Computed values

Task: estimate the DD-PBE0 on HSE06 geometries result for interstitial Zn in diamond cubic Si (Fd-3m) (charge +1, spin 1/2, about Td symmetry, nucleus: Si with 4 Si at 2.35 to 2.36 Å, 9.73 Å from the atom with the most spin, mean of 12 alike) (remark: probably depends on the cell's size; the isotropic part lacks core polarization).
Answer: ²⁹Si isotropic hyperfine coupling constant -2.82 MHz and ²⁹Si anisotropic hyperfine parameter b (with A∥ = a + 2b) -0.30 MHz